Simulation summary

Ag (001) in contact with Nb₂O₅ (100) by r²SCAN+rVV10 (remark: this method failed a lab check: a work of adhesion's change between two substrates) → reversible work per unit area to separate the interface into two free surfaces 0.780 J m-2, metal–substrate work of adhesion Wa (not exceeding 2σ_metal) 0.775 J m-2, equilibrium contact angle 114 degrees
orthorhombic FeP₂ (010) covered by orthorhombic Pt₃Ge₂ (001) by r²SCAN+rVV10 (remark: this method failed a lab check: work of separation) → work per unit area to separate the interface into two free surfaces 1.83 J m-2
P4/mmm NbRu(101) on I4/mmm Ba3In2O6(001) by r²SCAN+rVV10 (remark: this method failed a lab check: work of separation) → work per unit area to separate the interface into two free surfaces 2.24 J m-2
I41/a SrZnF4(001) on Pm-3m KMgF3(100) by r²SCAN+rVV10 → work per unit area to separate the interface into two free surfaces 1.06 J m-2, shortest interfacial contact distance 2.01 Å, interface dipole barrier -0.540 eV
rhombohedral RbDyS₂ (0001) covered by monoclinic As₂Te₃ (001) by r²SCAN+rVV10 → work per unit area to separate the interface into two free surfaces 0.338 J m-2, shortest interfacial contact distance 3.54 Å, interface dipole barrier 2.35 eV
cubic PbSe (100) covered by tetragonal BaO₂ (001) by r²SCAN+rVV10 → work per unit area to separate the interface into two free surfaces 0.435 J m-2, shortest interfacial contact distance 2.93 Å, interface dipole barrier -0.441 eV
I4/mmm Ba2HfS4(001) on P4/nmm TmOI(001) by r²SCAN+rVV10 → work per unit area to separate the interface into two free surfaces 0.242 J m-2, shortest interfacial contact distance 3.65 Å, interface dipole barrier 0.118 eV
orthorhombic Y₃TaO₇ (010) covered by orthorhombic AlGaN₂ (100) [wurtzite (11-20)] by r²SCAN+rVV10 → work per unit area to separate the interface into two free surfaces 1.48 J m-2, shortest interfacial contact distance 1.74 Å, interface dipole barrier -0.0486 eV
cubic InP (111)A covered by hexagonal ScB₂ (0001), lattice match 2 by r²SCAN+rVV10 (remark: this method failed a lab check: work of separation) → work per unit area to separate the interface into two free surfaces 2.60 J m-2
monoclinic PbTi₃O₇ (001) covered by trigonal AgScSe₂ (101̄0) by r²SCAN+rVV10 → work per unit area to separate the interface into two free surfaces 1.31 J m-2, shortest interfacial contact distance 1.99 Å, interface dipole barrier 1.70 eV
hexagonal GaN (101̄0) covered by wurtzite-derived Zn₂PN₃ (100) by r²SCAN+rVV10 → work per unit area to separate the interface into two free surfaces 1.55 J m-2, shortest interfacial contact distance 1.99 Å, interface dipole barrier -0.721 eV
hexagonal InN (101̄0) covered by tetragonal SmSF (001) by r²SCAN+rVV10 → work per unit area to separate the interface into two free surfaces 0.940 J m-2, shortest interfacial contact distance 2.45 Å, interface dipole barrier 1.64 eV